Computed values

formula	symmetry	case	method	remark	result
Mo	Im-3m, #229	adsorbed atomic Cl on the (110) surface, unreconstructed, with the step along [1-11], on the vicinal (5 4 -1) surface with terraces 11.5 Å wide, one Cl per 8.1 Å of step, with Cl at the step, bonded to 2 Mo of the step's edge and 1 Mo of the terrace	PBEsol	not checked against measurements; on a coarse k-mesh; may be a saddle	E − E(most stable step site) 0.23 eV
EtSH adsorbed on Si0.5Ge0.5(100)-(2×1), with one Cl on each dimer atom	-	coverage 0.82 per nm², intact	rev-vdW-DF2//r2SCAN+rVV10	not checked against measurements; one random arrangement of the alloy	adsorption energy E_ads (negative = exothermic) -0.22 eV
F interstitial in amorphous In-Zn-O (In:Zn = 2:1)	-	at a site where it rests at charge -1 as a fluoride ion, with F bonded to Zn at 2.04 Å, In at 2.21 Å, In at 2.54 Å, Fermi level at the conduction band minimum, against ½F2	HISS	a learned potential made the glass; not checked against measurements; one site in one model	E_form, charge state -1 -2.97 eV
clean monoclinic HfO2(-111) slab	-	O atom (bonded to N, and to Hf of the surface) of intact adsorbed N2O, coverage 0.76 per nm²	r2SCAN+rVV10	-	internuclear distance of the oxygen-nitrogen bond 1.19 angstrom; bond length between adsorbate O and surface Hf 2.49 angstrom; height above the topmost non-hydrogen atom of the adsorbate-free surface 1.3 angstrom
gas-phase reaction GaCl2(OiPr) → GaHCl2 + Me2CO	-	-	transition-state theory on r2SCAN-D4//PBE0-D3(BJ)	not checked against measurements	log10 of the high-pressure-limit rate constant in s⁻¹ at 200 °C 1.0; log10 of the high-pressure-limit rate constant in s⁻¹ at 300 °C 3.1; log10 of the high-pressure-limit rate constant in s⁻¹ at 400 °C 4.6
GeH4 adsorbate on a bare germanium (100) substrate, p(2×2) buckled-dimer surface	-	coverage 0.78 per nm², intact	r2SCAN+rVV10	at best metastable, as a reacted form is lower in r2SCAN+rVV10	Bader charge on the adsorbate (net, positive for electron loss) 0.05 e; vacuum level shift upon adsorption -0.33 eV
gallium zinc oxide (amorphous, 1 Ga per 2 Zn)	-	O atom (bonded to 2 Ga and 1 Zn; 2.62 Å from the defect) at interstitial H (charge -1; as a hydroxyl; nearest metals Zn at 2.4 Å, Ga at 2.4 Å, Zn at 2.4 Å, Zn at 2.7 Å and Zn at 2.7 Å)	HSE06 on r2SCAN geometries	such values missed their lab check; a learned potential made the glass; metals trap two of the electrons, and in HSE06 such forms are almost never as stable as charge +1	C_Q(¹⁷O) 5.89 MHz
Zn/1T-SnS2 monolayer with one upper-face S monovacancy (one Zn atom, no substrate)	-	-	r2SCAN+rVV10	not checked against measurements; may not be converged; a trap on the path costs more to leave; from below, a trap on the path costs more to leave	activation energy for passing through the sheet from above, starting from the landing site 0.32 eV; penetration barrier from below, relative to the landing site 0.68 eV
the gas-phase reaction Si(CH3)3(NHSi(CH3)3) + Si(OH)3(Si(OH)3) → Si(CH3)3(Si(OH)3) + Si(CH3)3(NHSi(OH)3)	-	second reactant: a molecular model of an oxygen vacancy, which is an Si-Si bond; surface modeled: silica	transition-state theory with Eckart tunneling on ωB97M-V//ωB97X-D3(BJ)	not checked against measurements	high-pressure-limit log₁₀(reaction efficiency per collision) at 100 °C -24.6; high-pressure-limit log₁₀(reaction efficiency per collision) at 200 °C -21.4; high-pressure-limit log₁₀(reaction efficiency per collision) at 300 °C -19.4; high-pressure-limit log₁₀(reaction efficiency per collision) at 400 °C -17.9
a-InGaZnO4 at a low density of 5.24 g/cm³	-	O atom (bonded to 3 In and 1 Zn at 2.04 to 2.16 Å), defect-free, quenched sample 4	r2SCAN	such values missed their lab check; a learned potential made the glass	C_Q(¹⁷O) -0.83 MHz; quadrupolar asymmetry parameter ηQ 0.05
H atom transfer from adsorbed Ru(OH) to the Al-terminated RuAl(100) surface, leaving RuO*	-	-	rev-vdW-DF2	-	length of the breaking O-H bond in the transition state 1.36 angstrom; ν_imag of the transition state (magnitude, slab frozen) 1369 cm-1; net charge on the adsorbate at the saddle point (Bader partitioning) -2.36 e; ZPVE correction to the forward barrier height -0.13 eV
interstitial B at the Σ7 (321)[-111] symmetric tilt grain boundary in bcc W	-	one B atom per 0.38 nm² of boundary, pulled along its normal at 0 K with the lateral lattice held, 60-site bicrystal 5.5 Å across at its narrowest with boundaries 13 Å apart	RPBE	not checked against measurements	gain in theoretical tensile strength over the clean boundary (negative if weakened) 17.0 %